Task: estimate the r2SCAN ΔSCF on r2SCAN+rVV10 geometries result for a Hf atom (in Br3Hf; bonded to 3 Br, and to Si of the surface) of the adsorbed product of the step Si-H* + HfBr4 → Si-HfBr3* + HBr on Si(100)-(2×1):H with H–Si–Si–H dimers (coverage 0.85 × 10¹⁴ cm⁻²) (remark: not checked against measurements; the product may have lower forms; less sure for a transition metal in a compound).
Answer: Hf 4f7/2 XPS shift due to initial-state effects, relative to Hf with 4 bonded Br neighbors in HfBr4 vapor -0.41 eV

Task: estimate the PBEsol ΔSCF on r2SCAN+rVV10 geometries result for an N atom (bonded to 2 Si and 2 Co of the surface) of reacted NF3 (split into N (on Co and Si) and 3 × F (on Si)) on clean CoSi2(111) surface with Si–Co–Si trilayer termination (coverage 0.91 × 10¹⁴ cm⁻²) (remark: its lab check passed, but had no case like this; other products may be lower).
Answer: Fermi-referenced N 1s XPS binding energy calibrated to a single measured peak 397.07 eV

Task: estimate the DFT-PBEsol result for wurtzite-type GaN with calcium substituted on 4.17% and silicon on 4.17% of the cation sites (zero external stress, random alloy modelled by one Ga44Ca2Si2N48 SQS) (remark: not checked against measurements).
Answer: a 3.194 angstrom and c 5.198 angstrom

Q: What does transition-state theory on optB88-vdW//r2SCAN+rVV10 give for MoCl5 adsorbed on a full inhibitor layer of (dimethylamino)trimethylsilane (bound by SiMe3(NMe2) → SiC5H14N* + ½ H2; 2.0 per nm²), less one molecule per cell, on bare Mo(110) (1.54 nm² cell) (remark: not checked against measurements; with estimated vibrations)?
A: The activation energy for molecular desorption from the Arrhenius equation at 400 °C is 6.60 eV, the 250 °C rate constant for desorption as the intact molecule, as log10(k/s⁻¹) is -45.6, the 400 °C rate constant for desorption as the intact molecule, as log10(k/s⁻¹) is -31.4 and the 550 °C rate constant for desorption as the intact molecule, as log10(k/s⁻¹) is -22.4.

Task: estimate the RPBE//r2SCAN+rVV10 result for the removal of one surface atom as ZnBr2(g) on amorphous InGaZnO4 with 1.7 HBr nm⁻² adsorbed on the clean surface (1.16 nm² slab cell) (remark: not checked against measurements; a rebuilt layer, which a real surface needn't reach; an upper bound; one patch of a glass that a learned potential made).
Answer: removal energy of the most easily removed site found, with surface species providing any ligands 1.82 eV

Q: What does RPBE//r2SCAN+rVV10 give for the etch step *NH + HCl(g) → Cl (on 1 Ga) + *NH-H (HCl splitting its H-Cl bond) on (10-10)-oriented GaN with one Ga–NH2 bond per surface Ga and one N–H bond per surface N (A_cell = 0.99 nm²) (remark: not checked against measurements; a barrierless path may exist; a higher saddle may lie on the way; the saddle covers only a later part of the step)?
A: The E_act (measured from the beginning of the reaction pathway) is 0.42 eV, the transition state energy E_TS referenced to the free reactants is 1.77 eV and the overall activation energy (maximum energy increase from any state to any subsequent state) is 1.77 eV.

Q: What does PBE0-D3(BJ) give for gaseous Al(EtCp)3?
A: The shortest Al-C distance, centre to ligand is 2.030 angstrom, the longest Al-C bond length, centre to ligand is 3.359 angstrom, the IAO atomic charge at the Al centre is 1.14 e and the net Bader charge on the Al center is 2.29 e.

Task: estimate the PBE0-D3(BJ)//ωB97X-D3(BJ) result for the gas-phase reaction SiCl(CH3)3 + Si(NH2)(OSiH3)3 → Si(CH3)3(NHSi(OSiH3)3) + HCl (second reactant: a molecular model of an amino group on oxide; surface modeled: silicon oxynitride) (remark: not checked against measurements).
Answer: TS enthalpy at 298 K relative to separated reactants (singlet pathway, step 1 of 2) 73.2 kJ/mol

Q: What does DFT-HSE06 give for W substituting for Ga, with H added, near the a-SiO2/a-InGaZnO4 interface (2.7 Å from interface 1 on the amorphous InGaZnO4 side) (remark: one site in one model; shallow levels aren't counted; the passivant doesn't stay bonded at the defect; includes a wider rearrangement of the stack; its depth differs with its charge)?
A: The stable charge state q for any E_F in the a-InGaZnO4 gap is 4 e.

Task: estimate the r2SCAN+rVV10 result for the reaction Si-O + NH3 → Si-NH2 + H-O of one molecule with one Si-O bond in amorphous SiOₓ with x = 1.75 (modelled as Si40O70) (at one 1.63 Å bond picked as typical, with the attacked Si bonded to 3 O and 1 Si, and the leaving O to 2 Si at an angle of 144° to the bond) (remark: the glass is a bond-switching model; other bonds change too).
Answer: zero-point energy correction to the reaction energy (relative to the free gas and the empty glass) 0.12 eV

Task: estimate the r2SCAN+rVV10//rev-vdW-DF2 result for the TiSi (101) surface (Pnma, #62) (outer planes as cut: Ti/TiSi/Si/Si at depths of 0.0/1.0/1.4/2.2 Å, axes: 6.5 × 3.6 × 5.0 Å) (remark: not checked against measurements).
Answer: work function 3.18 eV

Task: estimate the rev-vdW-DF2//r2SCAN+rVV10 result for the etch step *RhCl + *Cl → RhCl2(g) (the Rh is an adatom, and takes Cl from the terrace) on Rh(111) with 1.0 Cl per nm² on its terrace (0.99 nm² cell) (remark: not checked against measurements; its electronic state is in doubt; r2SCAN+rVV10's magnetism here may be an artefact).
Answer: reaction energy to the adsorbed products, before desorption -0.17 eV